DFT results

Formula  Space group  Case  Theory  Remark  Result
orthorhombic TaNiCu2  Pmmn, No. 59  -  OFR2  -  N(E) within ~0.2 eV of EF 0.545 states/eV per atom
B2 InTe  -  -  HSE12s  doubtful: the k-mesh, or the interpolation on it, may be too coarse  N(E) within ~0.2 eV of EF 0.495 states/eV per atom
orthorhombic Pb2MgZnSe4  Pmmm, No. 47  -  revTPSS  -  N(E) within ~0.2 eV of EF 0.153 states/eV per atom
rhombohedral NiCo3Ge3Si  R3, No. 146  -  optB88-vdW  -  N(E) within ~0.2 eV of EF 0.436 states/eV per atom
monoclinic ordered Sn0.5Ge0.1Si0.4  Cm, No. 8  -  optPBE-vdW  -  N(E) within ~0.2 eV of EF 0.030 states/eV per atom
Rb2WClI2Br3  Fmm2  +0.5% uniaxial strain along [100]  DFT (PBEsol)  -  N(E) within ~0.2 eV of EF 1.104 states/eV per atom; energy difference ΔE with respect to the unstrained lattice 0.048 meV/atom; longitudinal stress in uniaxial tension (+) or compression (−) 0.068 GPa
NiGeS3  P-31m  on the lattice of SnGeS3  vdW-DF  doubtful  N(E) within ~0.2 eV of EF 0.828 states/eV per atom
Pd4PtNi5  C2/m  -  DFT (r2SCAN)  -  N(E) within ~0.2 eV of EF 0.977 states/eV per atom; near-EF spin polarization -72.26 %; maximum local spin moment 0.924 μ_B